Calculated properties

compound  system  method  remark  result
thermal ALD of CuAl on Al/Cu-terminated η2-CuAl(001) (axes b < c < a) from Cu(hfac)2, then Al(C2H5)3  doses: 10 Pa for 2 s then 100 Pa for 10 s, with 5 s purges, hfac: hexafluoroacetylacetonate  a mean-field microkinetic model on r²SCAN+rVV10//rev-vdW-DF2 (worse than guessing on published processes)  this model missed its lab check; the precursor already loosens a ligand as it lands; the model has no sink for the precursor's carbon, so any that stays limits growth; saturation is unsure, as dense layers rebuild the surface; no growth of CuAl, with solid C favoured; that may be false, as this functional puts deposition too far uphill; the co-reactant alone keeps depositing its own metal  net Al loading per cycle at T = 400 °C 0.00 atoms/nm²; net Cu loading per cycle at T = 400 °C 0.00 atoms/nm²
NiAl deposition by thermal ALD with successive exposures of aluminum-terminated NiAl(100) to Ni[MeC(NMe)2]2, Al(CH3)3 and H2  doses: 10 Pa for 2 s then 100 Pa for 10 s then 100 Pa for 10 s, with 5 s purges, Me-amd: N,N'-dimethylacetamidinate  a mean-field microkinetic model on rev-vdW-DF2 (worse than guessing on published processes)  this model missed its lab check; growth from the precursor alone may be false; the precursor already loosens a ligand as it lands; the model has no sink for the precursor's carbon, so any that stays limits growth; by-products leave only because the model's crowding weakens their binding; growth, off the film's composition, with solid C favoured; the co-reactant alone keeps depositing its own metal  net Al loading per cycle at T = 400 °C 4.8 atoms/nm²; net Ni loading per cycle at T = 400 °C 1.6 atoms/nm²
thermal ALD of CuAl2 on Al/Cu-terminated θ-CuAl2(101) from Cu(hfac)2, then Al(N(CH3)2)3, then H2  doses: 10 Pa for 2 s then 100 Pa for 10 s then 100 Pa for 10 s, with 5 s purges, hfac: hexafluoroacetylacetonate  a mean-field microkinetic model on r²SCAN+rVV10//rev-vdW-DF2 (worse than guessing on published processes)  this model missed its lab check; the precursor already loosens a ligand as it lands; the model has no sink for the precursor's carbon, so any that stays limits growth; saturation is unsure, as dense layers rebuild the surface; no growth of CuAl2, with solid C favoured; that may be false, as this functional puts deposition too far uphill  net Al loading per cycle at T = 200 °C 0.00 atoms/nm²; net Cu loading per cycle at T = 200 °C 0.00 atoms/nm²
thermal ALD of RuAl on Al/Ru-terminated RuAl(110) from RuCp2, then Al(C2H5)3  doses: 10 Pa for 2 s then 100 Pa for 10 s, with 5 s purges  a mean-field microkinetic model on RPBE//rev-vdW-DF2 (worse than guessing on published processes)  this model missed its lab check; the model has no sink for the precursor's carbon, so any that stays limits growth; no growth of RuAl; that may be false, as this functional puts deposition too far uphill  net Al loading per cycle at T = 100 °C 0.00 atoms/nm²; net Ru loading per cycle at T = 100 °C 0.00 atoms/nm²